DFT results

fluorinated m-HfO2(-111), F areal density 18.3 × 10¹⁴ cm⁻², reaction Hf* + 4 F* + SiH4(g) → Hf vacancy + HfHF3(g) + SiH3F(g) at a top Hf atom (originally bonded to already come out onto the surface, 6.3 Å from its site, and has 6 F), reconstructed surface, 1.31 nm² cell by rev-vdW-DF2//r2SCAN+rVV10 (remark: r2SCAN+rVV10 missed its lab check on which materials etch; the surface has many rebuilt forms, and lower ones may exist; the surface is metastable, as it has a lower form) → overall reaction energy per atom removed 3.23 eV